{"compound": "AlN", "space_group": "P63mc", "system": "interstitial Li at the threading edge (a-type) dislocation, Burgers vector 1/3⟨11-20⟩, line along [0001], glide plane (1-100), core structure: 4 ring, one defect per 10.0 Å of line", "method": "DFT-r2SCAN", "remark": "not checked against measurements", "(+1/0) transition level above the bulk valence band maximum for the defect at the dislocation core [eV]": 2.20, "(0/-1) transition level above the bulk valence band maximum for the defect at the dislocation core [eV]": 3.01}
{"compound": "InP", "space_group": "F-43m", "system": "C on P's site at the In core of the 30° Shockley partial, Burgers vector 1/6⟨112⟩, line along ⟨110⟩, glide plane (111), core structure: glide set, with its core atoms paired along the line, one defect per 16.7 Å of line", "method": "HSE06 on r2SCAN geometries", "remark": "not checked against measurements; includes the potential of a charged line, which depends on the cell", "(+1/-1) transition level above the bulk valence band maximum for the defect at the dislocation core [eV]": 1.17}
{"compound": "AlSb", "space_group": "F-43m", "system": "Sb vacancy at the Sb core of the 30° Shockley partial, Burgers vector 1/6⟨112⟩, line along ⟨110⟩, glide plane (111), core structure: glide set, with its core atoms paired along the line, one defect per 17.5 Å of line", "method": "HSE06 on r2SCAN geometries", "remark": "not checked against measurements; includes the potential of a charged line, which depends on the cell", "(+1/-1) transition level above the bulk valence band maximum for the defect at the dislocation core [eV]": 0.39}
{"compound": "GaN", "space_group": "P63mc", "system": "Ti on Ga's site at the threading edge (a-type) dislocation, Burgers vector 1/3⟨11-20⟩, line along [0001], glide plane (1-100), core structure: 8 ring, one defect per 10.4 Å of line", "method": "DFT-r2SCAN", "remark": "not checked against measurements", "(+1/0) transition level above the bulk valence band maximum for the defect at the dislocation core [eV]": 1.76, "(0/-1) transition level above the bulk valence band maximum for the defect at the dislocation core [eV]": 1.78}
{"compound": "gallium arsenide", "space_group": "F4̄3m", "system": "Ga-site Ti impurity at the Lomer edge dislocation with As core, Burgers vector 1/2⟨110⟩, line along ⟨110⟩, glide plane (001), core structure: 5/7 ring, one defect per 16.0 Å of line", "method": "HSE06 on r2SCAN geometries", "remark": "not checked against measurements; includes the potential of a charged line, which depends on the cell; the crystal between the cell's cores is strongly sheared", "(0/-1) transition level above the bulk valence band maximum for the defect at the dislocation core [eV]": 0.34}
{"compound": "silicon carbide", "space_group": "F4̄3m", "system": "substitutional Ni on the Si site at the C-core 90° Shockley partial, Burgers vector 1/6⟨112⟩, line along ⟨110⟩, glide plane (111), core structure: glide set, with the double-period reconstruction, one defect per 12.3 Å of line", "method": "DFT-r2SCAN", "remark": "not checked against measurements", "(0/-1) transition level above the bulk valence band maximum for the defect at the dislocation core [eV]": 1.01, "+2/+1 charge-state transition energy in the bulk crystal, away from the dislocation, referenced to the bulk valence band edge [eV]": 0.03, "+1/0 charge-state transition energy in the bulk crystal, away from the dislocation, referenced to the bulk valence band edge [eV]": 0.41, "0/-1 charge-state transition energy in the bulk crystal, away from the dislocation, referenced to the bulk valence band edge [eV]": 0.86}
{"compound": "silicon", "space_group": "Fd3̄m", "system": "oxygen on the silicon site at the undissociated 60° dislocation, Burgers vector 1/2⟨110⟩, line along ⟨110⟩, glide plane (111), core structure: glide set, with a 5/7 ring and its core atoms paired along the line, one defect per 15.4 Å of line", "method": "DFT-r2SCAN", "remark": "not checked against measurements", "0/-1 charge-state transition energy in the bulk crystal, away from the dislocation, referenced to the bulk valence band edge [eV]": 0.55}
{"compound": "gallium phosphide", "space_group": "F4̄3m", "system": "Mg_Ga at the Ga core of the 30° Shockley partial dislocation, Burgers vector 1/6⟨112⟩, line along ⟨110⟩, glide plane (111), core structure: glide set, with its core atoms paired along the line, one defect per 15.4 Å of line", "method": "HSE06 on r2SCAN geometries", "remark": "not checked against measurements; includes the potential of a charged line, which depends on the cell", "(+1/-1) transition level above the bulk valence band maximum for the defect at the dislocation core [eV]": 1.04}